Calculated properties

r2SCAN+rVV10 predicts that amorphous Si38.4O31.4N30.2 (remark: a learned potential made the glass) has a density of 2.677 g/cm³, a Young's modulus of 155 GPa, a mean coordination of the cations of 4.00, a mean bond length of 1.692 Å and a formation energy of -1.90 eV/atom.

r2SCAN with HSE06's shift predicts that amorphous Hf21.7Ta8.1Al2.6O67.6 (remark: a learned potential made the glass) has a theoretical Tauc gap of 5.01 eV and a refractive index at 633 nm of 2.095.

r2SCAN with HSE06's shift predicts that amorphous Al13.3Ti12.3Nb8.5O65.9 (remark: a learned potential made the glass) has a theoretical Tauc gap of 4.15 eV and a refractive index at 633 nm of 2.119.

r2SCAN+rVV10 predicts that amorphous Y76Ti24 oxide (remark: a learned potential made the glass) has a density of 4.984 g/cm³, a Young's modulus of 127 GPa, a mean coordination of the cations of 6.34, a mean bond length of 2.231 Å and a formation energy of -3.74 eV/atom.